formula & space group & system & theory & total spin magnetic moment of the cell [μB] & maximum spin magnetic moment on a single atom [μB] \\
\hline
hafnium trisulfide & P21/m & S-site Co (Co_S) (site 1 of 3), 1 out of 24 & r2SCAN+D3(BJ) & 1 & 1.484 \\
MgV4O10 & P-1 & vanadium-site Mo (Mo_V) (4-fold site), 1 out of 8 & vdW-DF-cx & 5 & 1.299 \\